Within HSE06+D3(BJ), C5H12N2S in P21/c, monoclinic (P = 2 GPa) is found to have a calculated minimum direct band gap of 5.202 eV and a directional harmonic mean hole mass ⟨1/m_h*⟩⁻¹ of 3.161 mₑ. Within DFT-HSE06, Bi2Si3O9 in P63/m, hexagonal (+2.4% [1-100] uniaxial strain) is found to have a calculated minimum direct band gap of 5.073 eV. Within DFT-HSE06, Ba3SSe2 in P-3m1, trigonal ((11-20) biaxial strain, ε = +2%) is found to have a calculated minimum direct band gap of 3.080 eV, a strain energy E_s of 6.261 meV/atom and an avg. in-plane stress (+ = tension) of 1.437 GPa. Ca2ZrTiO6 in P4/mmm, tetragonal was studied in evGW0@r²SCAN, where its calculated minimum direct band gap equals 4.446 eV. Within WC, Cs2KHS2O8 in C2/m, monoclinic is found to have a calculated minimum direct band gap of 5.459 eV. Mg4Sn3S7 in Imm2, orthorhombic (P = 1 GPa) was studied in r²SCANh, where its calculated minimum direct band gap equals 1.199 eV. Within optB86b-vdW, K2Fe2AlGaH12 in C2, monoclinic is found to have a calculated minimum direct band gap of 1.250 eV. Within B1WC, As2S2Se in R3m, rhombohedral is found to have a calculated minimum direct band gap of 1.162 eV. CuZn2GaTe4 in I-42m, tetragonal was studied in DFT-HSE06, where its calculated minimum direct band gap equals 1.683 eV. Within HSE06+D3(BJ), C16H4F10N4 in P-1, triclinic (P = 2 GPa) is found to have a calculated minimum direct band gap of 3.310 eV. selenium trioxide in P-421c, tetragonal (P = 2 GPa) was studied in r²SCAN+D4, where its calculated minimum direct band gap equals 3.025 eV. Within HSE06+D3(BJ), C6HI2N3O6 in C2, monoclinic is found to have a calculated minimum direct band gap of 2.779 eV.